Formula & Symmetry & Case & Method & Remark & Result \\
\hline
α-alumina & R-3c & complex formed by an Y-for-Al substitution and a Mg-for-Al substitution, charge 0, spin 1/2, about C1 symmetry, nucleus: Al with 6 O at 1.85 to 1.98 Å, 1.87 Å from the atom with the most spin & PBEsol on HSE06 geometries & - & ²⁷Al CQ -2.37 MHz; net unpaired spin inside the atomic Voronoi polyhedron -0.004 electrons \\
wurtzite AlN & P63mc & Ge on Al's site next to Ti on Al's site, charge -1, spin 1/2, about Cs symmetry, nucleus: Al with 4 N at 1.86 to 1.90 Å, 3.32 Å from the atom with the most spin, mean of 2 alike & DD-PBE0 on HSE06 geometries & - & ²⁷Al CQ -2.65 MHz; net unpaired spin inside the atomic Voronoi polyhedron 0.005 electrons \\
HZO & Pc & complex formed by a N-for-O substitution and an Al-for-Zr substitution, polar orthorhombic phase, Hf and Zr in alternate (001) planes, charge +1, spin 1/2, on the O site with 1 Hf and 2 Zr at a mean 2.11 Å, about C1 symmetry, nucleus: Al with 4 O at 1.81 to 2.01 Å and 1 N at 1.93 Å, part of the defect, 1.93 Å from the atom with the most spin & DD-PBE0 on HSE06 geometries & - & ²⁷Al CQ -9.74 MHz; net unpaired spin inside the atomic Voronoi polyhedron -0.004 electrons \\
o-hafnium oxide & Pca2_1 & complex formed by a Ti-for-Hf substitution and an Al-for-Hf substitution, charge 0, spin 1/2, about C1 symmetry, nucleus: Al with 6 O at 1.88 to 2.03 Å, part of the defect, 1.88 Å from the atom with the most spin & DD-PBE0 on HSE06 geometries & a lower, rearranged state exists; the electron may be partly the host's own & ²⁷Al CQ -5.50 MHz; net unpaired spin inside the atomic Voronoi polyhedron -0.009 electrons \\
bixbyite In2O3 & Ia-3 & Al on In's site next to Mo on In's site, charge +2, spin 1/2, on the In site with 6 O at a mean 2.18 Å and the In site with 6 O at a mean 2.19 Å, about C1 symmetry, nucleus: Al with 5 O at 1.83 to 1.97 Å, part of the defect, 3.53 Å from the atom with the most spin & DD-PBE0 on HSE06 geometries & - & ²⁷Al CQ 5.88 MHz; net unpaired spin inside the atomic Voronoi polyhedron 0.001 electrons \\
tetragonal zirconium silicate & I4_1/amd & complex formed by an Y-for-Zr substitution and an Al-for-Si substitution, charge -1, spin 1/2, about Cs symmetry, nucleus: Al with 4 O at 1.70 to 1.80 Å, part of the defect, 1.8 Å from the atom with the most spin & DFT-HSE06 & the sign means little, as η is near 1 & ²⁷Al CQ -13.3 MHz; asymmetry of the EFG tensor 0.91 \\